First-principles data

- Mg2SnGeO6 [Cm], -1.6% biaxial strain in the (100) plane: PBEsol volume 11.6 Å³/atom